First-principles data

With r²SCAN+rVV10, we obtain for an isolated Mn adatom on Mo(110) a shortest adatom–Mo bond length at the saddle point of the hop with the lowest activation energy of 2.58 Å, a perpendicular height at the transition state for the most favourable hop, referenced to the clean surface's highest atom of 2.12 Å, a QTAIM (Bader) charge at the saddle point of the lowest-barrier hop of 0.27 e and a magnitude of the Hirshfeld atomic spin population N↑ − N↓ of the adatom at the easiest hop's saddle point of 4.45 μB.